Calculated properties

Crystal & Space group & Functional & Shear modulus (VRH average) [GPa] & Aggregate Young's modulus Y (VRH) [GPa] & Elastic stiffness constant C11 [GPa] & Elastic stiffness constant C12 [GPa] & Elastic stiffness constant C13 [GPa] & Elastic stiffness constant C33 [GPa] \\
\hline
W₄Cu intermetallic & I4/m & PET-OMAD-S (machine-learned potential) & 75.75 & 207.2 & 351.1 & 186.6 & 228.5 & 362.7 \\